A neutral S atom on Si's site in clean Si(001)-(2×1) under +3.0% biaxial strain (2.51 nm² cell) was studied in rev-vdW-DF2//r2SCAN+rVV10 (remark: r2SCAN+rVV10 missed its lab check; a bare dimer is flat rather than buckled in some state; includes a rearrangement of the surface; on this stretched face a flat dimer may be lower; the dopant has lost some of that site's bonds; the reference's carrier lies at the surface, so it depends on that one's depth), where its E(layer 2) − E(layer 9) equals -1.12 eV, its energy change on moving the atom from the ninth to the third layer, between dimer rows equals -0.13 eV and its layer-9-to-layer-4 segregation energy, beneath-dimer-row position, negative values favour segregation equals -1.70 eV.

A neutral In atom on Si's site in clean Si(001)-(2×1) with a top layer of As (2.36 nm² cell) was studied in HSE06-D3(BJ)//r2SCAN+rVV10 (remark: r2SCAN+rVV10 missed its lab check), where its E(layer 2) − E(layer 9) equals -0.94 eV, its layer-9-to-layer-4 segregation energy, beneath-dimer-row position, negative values favour segregation equals 0.26 eV and its layer-9-to-layer-6 segregation energy, negative values favour segregation equals -0.05 eV.

Within RPBE//r2SCAN+rVV10, a neutral N atom on Si's site in biaxially strained H-passivated Si(001)-2×1 (ε = −3.0%) (2.22 nm² cell) (remark: r2SCAN+rVV10 missed its lab check; includes a rearrangement of the surface; the dopant has lost some of that site's bonds) is found to have a ΔE_seg, 9th-to-2nd-layer, negative = favorable of -0.58 eV.

Within RPBE//r2SCAN+rVV10, a neutral N atom on Si's site in clean Si(001)-(2×1) with a top layer of Sb (2.36 nm² cell) (remark: r2SCAN+rVV10 missed its lab check; includes a rearrangement of the surface) is found to have an E(layer 2) − E(layer 9) of -0.60 eV, an energy change on moving the atom from the ninth to the third layer, between dimer rows of 0.07 eV, a segregation energy from layer 9 to layer 3 (beneath a dimer row), negative if favorable of -0.43 eV, an E_seg(9→4), inter-row site, negative = favourable of 0.01 eV, a layer-9-to-layer-4 segregation energy, beneath-dimer-row position, negative values favour segregation of -0.26 eV and a layer-9-to-layer-6 segregation energy, negative values favour segregation of -0.01 eV.